Computed values

compound & symmetry & method & V$_{zz}$ at the Cr nucleus [×10²¹ V/m²] & chromium electric field gradient (EFG) asymmetry parameter & magnitude of C$_{Q}$(Cr) [MHz] & highest nuclear quadrupole resonance frequency of chromium [MHz] & V$_{zz}$ at the Cu nucleus [×10²¹ V/m²] \\
\hline
CrNi$_{14}$Cu & No. 123 & r2SCAN meta-GGA & -0.42 & 0.00 & 1.52 & 0.758 & 0.02 \\